Computed values

Crystal & Case & Functional & Remark & per-cell infrared absorption intensity for light polarized normal to the surface [km/mol] \\
\hline
amorphous SiO2 with 4.1 OH per nm² & band of the bend of OH bonded to Si (the 2nd highest in wavenumber of 3 such; 2 modes per cell) at the reacting site before the step O-H* + O-MoOCl3* → (O)2MoOCl2* + HCl (earlier: MoOCl4 binds at O-H and loses Cl as HCl), 1.5 nm² cell & rev-vdW-DF2 & not checked against measurements; one small patch, and a learned potential made the glass & 14 \\